[PBEsol on HSE06 geometries] monoclinic zirconium oxide, Sc substitutional on Zr complexed with a missing O atom (Sc_Zr–v_O), charge 0, spin 1/2, on the O site with 3 Zr at a mean 2.09 Å, about C1 symmetry, nucleus: Zr with 7 O at 2.06 to 2.27 Å, 3.4 Å from the atom with the most spin (remark: hardly checked against measurements for such a metal; the orbital term is left out, and may be large; the isotropic part lacks core polarization): anisotropic component (A∥ − A_iso)/2 of the ⁹¹Zr hyperfine tensor = -0.40 MHz